Simulation summary

Calculations on the reaction IrO(hfac)* → Ir(hfac)* + O* on Ir(211) (hfac: hexafluoroacetylacetonate) with optB88-vdW//rev-vdW-DF2 (remark: this method puts whole depositions too far uphill) yield a reaction energy with each species adsorbed separately of -0.58 eV.
Calculations on the reaction cyclo[C(CH2CH3)(O)CCHCHCH]* + O* → cyclo[C(CH2CH3)(O)CCCHCH]* + OH* on Ru(10-15) with rev-vdW-DF2 (remark: not checked against measurements) yield a reaction energy with each species adsorbed separately of 0.18 eV.
Calculations on the reaction Al(acac)(CH3)* → Al(CH3)* + acac* on Mo(321) (acac: acetylacetonate) with rev-vdW-DF2 (remark: this method puts whole depositions too far uphill) yield a reaction energy with each species adsorbed separately of -0.25 eV.
With rev-vdW-DF2, we obtain for the reaction Hf(N(CH3)2)* → Hf* + N(CH3)2* on Si-terminated HfSi(210) (axes b < c < a) (remark: this method puts whole depositions too far uphill) a reaction energy with each species adsorbed separately of 1.07 eV.
With optB88-vdW//r2SCAN+rVV10, we obtain for the reaction [C4H7O]* + Ru(tmm)(CO)3 → [C4H7O]Ru(tmm)(CO)2* + CO (Ru(tmm)(CO)3 = tricarbonyl(trimethylenemethane)ruthenium) at a full inhibitor layer of butanal (bound by butanal → C4H7O* + ½ H2; 4.0 per nm²), less one molecule per cell, on clean (110) facet of W (1.48 nm² supercell) (remark: not checked against measurements) a reaction energy from the separated reactants to the adsorbed products of -0.64 eV and a ΔE$_r$ for non-interacting reactants going to non-interacting products of 0.57 eV.
Calculations on the reaction H* + H* → H2(g) (recombinative desorption) at neighbouring atoms of two dimers in one row (Si-H and Si-H) on Si(001)-(2×1)-H surface with the in-plane lattice strained −3.0% from its unstrained value (2.22 nm² surface cell) with ωB97M-V//r2SCAN+rVV10 (remark: not checked against measurements) yield a net reaction energy to the desorbed, separated products of 2.76 eV, a ΔE(ads. products), pre-desorption reaction energy of 2.71 eV and a desorption energy of the volatile product of 0.05 eV.
With RPBE//rev-vdW-DF2, we obtain for the surface step CH$_2$CHCH$_2$* + O* → CH$_2$CHCH* + OH* on the (0001) face of cobalt (remark: not checked against measurements) a reaction energy with each species adsorbed separately of 0.32 eV.
With RPBE//rev-vdW-DF2, we obtain for the reaction cyclo[CH2CHCHCHCHCH]* → C6H6* + H* on Si-terminated Mo5Si3(110) (remark: not checked against measurements) a reaction energy with each species adsorbed separately of -0.06 eV.
Calculations on the reaction cyclo[CCHCHCHCHCH]* → CHCHCHCHCHC* on Si-terminated C49-TiSi2(021) (axes a < c < b) with r2SCAN+rVV10//rev-vdW-DF2 (remark: not checked against measurements) yield a reaction energy with each species adsorbed separately of 0.25 eV.
Calculations on the etch step (*Ge)GeCl3 → *GeCl + GeCl2(g) (GeCl2 leaving; once the site has reacted with 2 HCl) on Ge(100)-(2×1), with one Cl on each dimer atom (1.28 nm² cell) with rev-vdW-DF2//r2SCAN+rVV10 (remark: not checked against measurements; includes the strain of a crowded layer) yield a reaction energy with the adsorbed products as the final state of -0.08 eV.
Calculations on Ti(NH)Br$_4$(ads) → TiBr$_4$(ads) + NH(ads) on mixed-terminated (N/Ti) TiN(100) with r2SCAN+rVV10//rev-vdW-DF2 (remark: this method puts whole depositions too far uphill) yield a reaction energy with each species adsorbed separately of 0.34 eV.
Calculations on the reaction Ru(cymene)(chd) → Ru(cymene)* + chd (Ru(cymene)(chd) = (1,3-cyclohexadiene)(p-cymene)ruthenium) on amorphous HfO2 with 6.7 OH per nm² (1.19 nm² cell) with optB88-vdW//r2SCAN+rVV10 (remark: not checked against measurements; one patch of a glass that a learned potential made) yield a reaction energy from the separated reactants to the adsorbed products of 1.09 eV, a ΔE$_r$ for non-interacting reactants going to non-interacting products of 1.73 eV, a reaction energy from the separated reactants to the separated products, with the surface annealed of 1.27 eV and a ΔE$_{des}$ (gaseous product) of 0.64 eV.
Calculations on CH$_3$C(CH$_2$)OH* → CH$_3$C(CH)OH* + H* on Al/Co-terminated CoAl(110) with r2SCAN+rVV10//rev-vdW-DF2 (remark: not checked against measurements; the slab's lower magnetic state isn't used) yield a reaction energy with each species adsorbed separately of -0.36 eV.
Calculations on AlBrI(ads) → AlI(ads) + Br(ads) on Al-terminated γ-TiAl(110) with optB88-vdW//rev-vdW-DF2 (remark: this method puts whole depositions too far uphill) yield a reaction energy with each species adsorbed separately of 0.21 eV.
Calculations on CH$_2$C(CH)CH$_2$(ads) → CH$_2$CCH$_2$(ads) + CH(ads) on mixed-terminated (Al/Rh) RhAl(110) with optB88-vdW//rev-vdW-DF2 (remark: not checked against measurements) yield a reaction energy with each species adsorbed separately of 0.34 eV.
Calculations on the reaction H2* → 2 H* on Al-terminated RuAl(100) precovered with 1.9 tmm per nm² (1.07 nm² cell, tmm: trimethylenemethane) with RPBE//rev-vdW-DF2 (remark: not checked against measurements) yield a reaction energy with each species adsorbed separately of -0.25 eV.
With rev-vdW-DF2//r2SCAN+rVV10, we obtain for the etch step (*Ge)(*GeH)(*Si)SiH + F2(g) → (*GeH)(*Si)SiHF + *GeF (F2 breaking the Si-Ge back bond) on hydrogen-passivated Si$_{0.5}$Ge$_{0.5}$(100)-2×1 surface with a single H bonded to every dimer atom (silicon atom with starting bonds of 1.49 Å to hydrogen, 2.36 Å to silicon and 2.40 and 2.45 Å to germanium, losing the 2.40 Å bond, 1.22 nm² simulation cell) (remark: not checked against measurements; one random arrangement of the alloy) an E(product) − E(separated reactants) of -5.98 eV.
Calculations on the reaction MoCl5 → MoCl4* + Cl* at a full inhibitor layer of CF3C2H4SH (bound by CF3C2H4SH + OH* → C3H4SF3* + H2O; 2.7 per nm²), less one molecule per cell, on amorphous Al$_2$O$_3$ surface bearing 7.2 OH groups per nm² (1.11 nm² supercell) with r2SCAN+rVV10 (remark: not checked against measurements; a product has no bond to the surface, and might desorb; one patch of a glass that a learned potential made; other bonds change too; the slab has a lower form) yield a reaction energy from the separated reactants to the adsorbed products of -2.29 eV.
With r2SCAN+rVV10//rev-vdW-DF2, we obtain for the reaction CO* → C* + O* on Si-terminated tetragonal MoSi2(112) (remark: not checked against measurements; the surface itself rearranges) a reaction energy with each species adsorbed separately of -0.75 eV.
With optB88-vdW//rev-vdW-DF2, we obtain for Ti(CH$_3$NCH$_2$)* → Ti* + CH$_3$NCH$_2$* on the Si/Ti-terminated (0001) surface of Ti$_5$Si$_3$ (remark: this method puts whole depositions too far uphill; the program warned about an electronic state) a reaction energy with each species adsorbed separately of 0.29 eV.
With RPBE//rev-vdW-DF2, we obtain for the reaction Cu(cyclo[CH2CH2CHCHCH2CHCHCH])(hfac)* → Cu(hfac)* + cyclo[CH2CH2CHCHCH2CHCHCH]* on Al-terminated θ-CuAl2(001) (hfac: hexafluoroacetylacetonate) (remark: this method puts whole depositions too far uphill; a pose with a barely broken bond is lower) a reaction energy with each species adsorbed separately of -0.66 eV.
With r2SCAN+rVV10//rev-vdW-DF2, we obtain for the reaction SiClF3* → SiClF2* + F* on Ni/Si-terminated NiSi(010) (axes b < a < c) (remark: not checked against measurements) a reaction energy with each species adsorbed separately of -1.04 eV.
With rev-vdW-DF2, we obtain for the reaction SiCl4* → SiCl3* + Cl* on Si-terminated MnP-type RhSi(011) (axes b < a < c) (remark: not checked against measurements) a reaction energy with each species adsorbed separately of -1.37 eV.
With r2SCAN+rVV10, we obtain for the reaction Hf-N-H* + Si2Cl6 → Hf-N-Si(SiCl3)Cl2* + HCl (next cycle's ligand exchange; following N-H* + HfCl4 → N-HfCl3* + HCl and then N-HfCl3* + NH3 → N-HfCl2(NH2)* + HCl and then N-HfCl2(NH2)* + NH3 → N-HfCl(NH2)2* + HCl and then N-HfCl(NH2)2* + NH3 → N-Hf(NH2)3* + HCl; the grafted Hf is bonded to one N and two NH2 of the surface; SiCl3 = trichlorosilyl) on β-Si3N4(0001) with 6.0 NH2 and 6.0 NH per nm² (1.50 nm² cell) (remark: not checked against measurements; the by-product is still bonded) a reaction energy from separated reactants to adsorbed products, before desorption of -1.30 eV and a desorption energy of the volatile product of 0.71 eV.